With hybrid DFT (HSE06), we obtain for a neutral Mg-on-Zn antisite in MgCd2ZnSe4 (P-42m) (32-atom cell) a calculated largest gap near EF of 2.210 eV and a calculated energy gap between occupied and unoccupied states of 2.210 eV.

Calculations on a neutral vacancy on the rhodium sublattice (10-fold site) in orthorhombic CuRh2Sn2 (Pmma) (30-atom cell, from the pure elements) with DFT (PBEsol) yield a defect formation energy of 0.92 eV.

Calculations on Bi substituting for Ge in Fe3Ge (Pm-3m) (1 in 8) with MS-B86bl yield a density of states N(E) averaged over approximately EF ± 0.4 eV of 0.668 states/eV per atom, a spin polarization P close to the Fermi level of -19.48 %, a total magnetization of the cell of 53.53 Bohr magnetons and a maximum site-projected spin moment of 2.290 Bohr magnetons.

With DFT (PBEsol), we obtain for a neutral vacancy on the nitrogen sublattice (next to 3 Nb and 3 Ta) in hexagonal ZrTa2NbN4 (P-6m2) (32-atom cell) a density of states N(E) averaged over approximately EF ± 0.4 eV of 0.349 states/eV per atom.

With r2SCAN+SOC, we obtain for cubic Ti3Te (Pm-3m) (remark: doubtful) a Fermi velocity averaged over the Fermi surface of 2.511 10⁵ m/s.

With DFT (PBEsol), we obtain for tetragonal Ti2MnIn (110) (P4/mmm) (4.3 Å film) a work function φ of 4.38 eV.

Calculations on monoclinic Zn5SeTe4 (010) (Cm) (6.4 Å film) with DFT (r2SCAN) yield a valence band maximum below the vacuum level of 5.54 eV.

Calculations on a neutral vacancy on the gold sublattice (next to 6 In and 3 Y) in trigonal YAuIn (P31m) (27-atom cell) with DFT-LDA yield a density of states N(E) averaged over approximately EF ± 0.4 eV of 0.493 states/eV per atom.

With DFT (PBEsol), we obtain for orthorhombic Sr2GdO4 (100) (Pbam) (6.1 Å film) a total magnetic moment per atom of 0.86 μB/atom.

With DFT (PBEsol), we obtain for the (010) surface of CaScNi2Al4 (Amm2) (8.0 Å film) a surface formation energy of 1.63 J/m^2.

With SG4, we obtain for monoclinic CaZnAs (100) (C2/m) (9.8 Å film) (remark: doubtful: it includes the strain energy of another functional's geometry) a surface formation energy of 0.96 J/m^2.

Calculations on Zr3Co2In3 (P31m) with DFT (r2SCAN) yield a lattice parameter along the a axis of 7.257 Å and a lattice parameter c of 3.297 Å.